First-principles data

Formula; Symmetry; Theory; Remark; Compression modulus [GPa]
Cu2Ti4SbP5; Fmm2; PET-OMAD-S (machine-learned potential); -; 132
CuNiRhSc; No. 216; DFT (PBEsol); -; 163
Ag3CuMgSc; No. 160; DFT (PBEsol); -; 100
AlGaIr4Si2Sr4; No. 107; DFT (PBEsol); -; 51
Cl2I2PbSn; No. 2; rVV10; doubtful: it relaxed to a cell whose proportions differ from the given one's by over 8%; 20
Al3PdZr2; No. 166; EAM (force field); doubtful: it relaxed to a cell whose proportions differ from the given one's by over 8%; 122
MoN4Sc2; No. 70; DFT (PBEsol); -; 152
CNTa2V2; No. 44; PET-OMat-S (machine-learned potential); -; 209
ZrTaMo2; Fm-3m; r2SCAN meta-GGA; -; 196
CoO6P2; No. 162; HSE06 hybrid DFT; not the ground state; 204
AgHfPdZn; No. 216; HSE06 hybrid DFT; -; 135
PRbZn; No. 187; DFT (PBEsol); -; 40
ZrCu3S4; P-43m; MACE-MPA-0 (machine-learned potential); -; 33
Cs6Fr2SeTe3; No. 42; DFT (PBEsol); -; 12
MgSe4Zn3; No. 156; DFT (PBEsol); -; 60
SrYIr4; F-43m; DFT (PBEsol); -; 192
MoRu4Y3; No. 123; PET-OMat-S (machine-learned potential); -; 129
Hg4S2Te3Zn; No. 160; PET-MAD-S 1.6 (machine-learned potential); -; 44
CTaTi; No. 59; PET-MAD-S 1.6 (machine-learned potential); -; 194
In2La3Zn; No. 123; PET-MAD-S 1.6 (machine-learned potential); -; 41
ZrTiCu; P4/nmm; DFT (PBEsol); -; 125
As3Cs4Mg2PZn2; No. 42; r2SCAN meta-GGA; -; 20
Rh3RuSr8; No. 221; HSE06 hybrid DFT; -; 33
GeSbF5; C2/c; DFT (PBEsol); -; 25